According to r²SCAN, HIOSr (P6$_3$mc) (-3% equibiaxial strain in (0001)) has an energy relative to the unstrained cell of 10.92 meV/atom and a mean in-plane stress, positive in tension of -2.677 GPa.
At the TASK level, KMgNaS$_4$Si (I222) shows a mean electron effective mass of 0.68 m_e.
At the DFT-LDA level, GeTiZr (P4/nmm) shows a volume of 17.1 Å³/atom.
At the GGA-PBEsol level, CaMgS$_2$ (Cmcm) shows a calculated smallest direct gap of 2.935 eV.
At the r²SCAN level, Ag$_4$Pd$_4$Pt (I4/mmm) (+1% [001] uniaxial strain) (remark: without LO-TO splitting) shows a highest zone-center phonon frequency of 176 cm-1.
According to RS-DDH, SSe$_3$Zn$_4$ (P3m1) (-0.5% equibiaxial strain in (0001)) has a calculated smallest direct gap of 2.659 eV.
At the GGA-PBEsol level, RbMgTeI (P3m1) shows a lowest optical phonon at the zone centre (negative if imaginary) of 38.42 cm⁻¹, a mean electronic relative permittivity of 4.182, a mean lattice thermal conductivity at 300 K of 0.775 W/(m K), a lattice thermal conductivity across the c axis at 300 K of 0.800 W/(m K), a lattice thermal conductivity along the c axis at 300 K of 0.727 W/(m K) and a mean lattice thermal conductivity at 300 K with a single isotope of each element of 0.780 W/(m K).
According to HSE, Ag$_3$Cl$_4$Cu (I$\bar{4}$2m) (+2.4% equibiaxial strain in (100)) has a volume of 25.7 Å³/atom.
According to GGA-PBEsol, Ga2Al5Sb7 (R3m) has a volume of 29.0 Å³/atom.
At the r²SCAN level, Ge$_2$IrSr (R$\bar{3}$m) (in the SrNiGe$_2$ lattice) shows a mean distance to the nearest neighbour of 2.629 Å and a mean distance from the Ir site to its 6 nearest neighbours of 2.478 Å.
According to PET-OMAD-S (machine-learned potential), As$_5$Ga$_4$In (I$\bar{4}$m2) (remark: without LO-TO splitting) has a highest zone-center phonon frequency of 263 cm-1.
According to r²SCAN, MgLaY (I4mm) has a density of states within about 0.4 eV of the Fermi level of 1.151 states/eV per atom, a highest zone-centre vibration of the computed cell of 220.1 cm⁻¹ and an energy of mixing from MgLa2 and MgY2 in the P4/mmm structure of 1.402 meV/atom.
At the r2SCAN+D3(BJ) level, HfPtSe$_2$Te$_2$ (Pm) (remark: without LO-TO splitting) shows a highest zone-center phonon frequency of 246 cm-1.
At the r2SCAN+D3(BJ) level, TiReS3Se (P3m1) shows a lowest optical phonon at the zone centre (negative if imaginary) of 32.57 cm⁻¹.
At the DFT-LDA level, HgNa$_2$S$_4$Si (I$\bar{4}$2m) (-1.5% [110] uniaxial strain) shows an energy relative to the unstrained cell of 1.166 meV/atom and a uniaxial stress, positive in tension of -0.994 GPa.
At the r²SCAN level, ThOsH6 (R-3m) (at 4 GPa) shows a lowest optical phonon at the zone centre (negative if imaginary) of 74.07 cm⁻¹, a mean electronic relative permittivity of 8.342, a long-wavelength refractive index (mean over directions) of 2.888 and a birefringence (extraordinary less ordinary index) of 0.068.
At the MACE-MPA-0 (machine-learned potential) level, Ag$_2$GeHgS$_2$Te$_2$ (C2) (-4.5% [010] uniaxial strain, lateral dimensions fixed) (remark: without LO-TO splitting) shows a highest zone-center phonon frequency of 321 cm-1.
According to r²SCAN, Ca2Mg4Te5S (C2/m) has a volume of 26.8 Å³/atom.
At the GGA-PBEsol level, AgAsCl$_6$Rb (C2) (remark: doubtful: the average over energy may be far from the value at the Fermi level itself, and can even change the other way) shows a density of states within about 0.2 eV of the Fermi level of 0.575 states/eV per atom.
At the optB86b-vdW+SOC level, AgMnO2 (C2/m) (remark: not the ground state) shows a density of states within about 0.2 eV of the Fermi level of 0.112 states/eV per atom, a largest spin moment on one atom of 3.601 μB and a largest orbital moment on one atom, in size of 0.005 μB.
According to MACE-MPA-0 (machine-learned potential), Cd4S2SeTe (I-42m) has a lowest optical phonon at the zone centre (negative if imaginary) of 41.71 cm⁻¹.
At the r²SCAN level, AuGaZr$_4$ (I422) shows a density of states within about 0.4 eV of the Fermi level of 1.078 states/eV per atom and a highest zone-centre vibration of the computed cell of 229.6 cm⁻¹.
At the r²SCAN level, Li7TaO6 (R3) (-2.4% uniaxial strain along [0001]) shows an energy relative to the unstrained cell of 2.622 meV/atom and a uniaxial stress, positive in tension of -3.795 GPa.
At the GGA-PBEsol level, Pt$_5$SSc (P4/mmm) shows a formation energy of -0.60 eV/atom.